DFT results

With DD-RSH-CAM, we obtain for a neutral S vacancy (next to 1 Mg and 3 Zn) in MgZn2S3 (P31m) (36-atom cell) a theoretical largest energy gap near the Fermi level of 3.576 eV and a theoretical HOMO-LUMO energy gap ΔEHL of 3.576 eV.
Calculations on Co(Fe) (8-fold site) in Fe₄VTi₃ (P4/mmm, #123) (sublattice concentration 1/16) with DFT-r2SCAN (remark: doubtful) yield an energy of substitution of -0.4 eV.
With DFT-PBEsol, we obtain for a neutral Ru-on-Pd antisite in RuPdGaAl (Pmmm) (32-atom cell, from the pure elements) a formation energy E_f of 0.3 eV.
Calculations on a (100) film of YZrGe (about 8 Å thick (on the ordered crystal's own axes)) with DFT-PBEsol yield an E_vac − EF of 3.4 eV.
Calculations on the (100) face of Sn₂NiAuBa (P4/nmm, #129) (4.7 Å thick) with DFT-HSE06 yield an E_vac − EF of 2.9 eV.
With DFT-HSE06, we obtain for Te(As) in BaGe₂As₂ (P4₂mc, #105) (sublattice concentration 1/16) an energy of substitution of 0.5 eV.
Calculations on SnPt₂SrAs (P2₁/m, #11) with PET-OMAD-S (machine-learned potential) (remark: without LO-TO splitting) yield an ω_max(Γ) of 214 cm⁻¹.
Calculations on Ga6Te3SeS2 (Cm) with HSE06+D3(BJ) yield a theoretical largest energy gap near the Fermi level of 1.551 eV and a theoretical HOMO-LUMO energy gap ΔEHL of 1.551 eV.
Calculations on the (10-10) surface of Y3Sb2S (P-3m1) (3.6 Å film) with DFT-HSE06 yield a theoretical electronic band gap of 0.0 eV.
With PET-MAD-S 1.6 (machine-learned potential), we obtain for HgRbF₂Br (P2₁/m, #11) a VRH shear modulus G of 6.52 GPa, a Hill-averaged Young's modulus of 16.75 GPa, a Hill-averaged Poisson ratio of 0.285, a polycrystalline longitudinal elastic wave velocity vl of 2.032 km s⁻¹, a vt (polycrystal) of 1.115 km s⁻¹ and an elastic Debye temperature θD of 125.6 K.
With DFT-r2SCAN, we obtain for Cu substituting for Si in CsCl-type RuSi (Pm-3m) (1 in 16) (remark: doubtful) an energy of substitution of 0.8 eV.
With DFT-r2SCAN, we obtain for RuNbN (P4/nmm, #129) a V/N of 12 A^3/atom.
With DFT-HSE06, we obtain for the (100) face of Al₅Ag₄ (P-1, #2) (12.1 Å thick) an E_vac − EF of 4.2 eV.
Calculations on P(Te) (4-fold site) in Rh₃Te₈ (R-3, #148) (sublattice concentration 1/24) with DFT-HSE06 (remark: doubtful: it includes the strain energy of another functional's geometry) yield an energy of substitution of 0.2 eV.
With DFT-HSE06, we obtain for F(O) in α-Ti₂O₃ (16.7% F doping) a DOS near EF (about ±0.4 eV) of 0.206 states/eV per atom.
Calculations on In(Al) in AlWNb₂C₂ (P6₃mc, #186) (sublattice concentration 1/8) with DFT-HSE06 yield an energy of substitution of 0.7 eV.